DFT results

monoclinic HfO2 (P21/c), Lu on Hf's site next to Ta on Hf's site, charge -1, spin 1/2, about C1 symmetry, nucleus: Hf with 7 O at 2.06 to 2.25 Å, 3.43 Å from the atom with the most spin by DD-PBE0 on HSE06 geometries (remark: hardly checked against measurements for such a metal; the isotropic part lacks core polarization) -> isotropic ¹⁷⁷Hf hyperfine coupling a 11.4 MHz, axial ¹⁷⁷Hf hyperfine coupling b (A∥ = a + 2b) 0.30 MHz
HfZrO4 (Pc), Al-F pair (Al_{Zr}–F_{O}), polar orthorhombic phase, Hf and Zr in alternate (001) planes, charge -1, spin 1/2, on the O site with 1 Hf and 2 Zr at a mean 2.11 Å, about C1 symmetry, nucleus: Hf with 7 O at 2.06 to 2.28 Å, 3.57 Å from the atom with the most spin by HSE06 (remark: hardly checked against measurements for such a metal; the isotropic part lacks core polarization) -> isotropic ¹⁷⁷Hf hyperfine coupling a 9.30 MHz, axial ¹⁷⁷Hf hyperfine coupling b (A∥ = a + 2b) 0.38 MHz
hafnon (HfSiO4), F-Ti pair (F_{O}–Ti_{Hf}), charge 0, spin 1/2, about Cs symmetry, nucleus: Hf with 8 O at 2.11 to 2.27 Å, 3.57 Å from the atom with the most spin by PBEsol on HSE06 geometries (remark: hardly checked against measurements for such a metal; the isotropic part lacks core polarization) -> isotropic ¹⁷⁷Hf hyperfine coupling a 12.9 MHz, axial ¹⁷⁷Hf hyperfine coupling b (A∥ = a + 2b) 0.54 MHz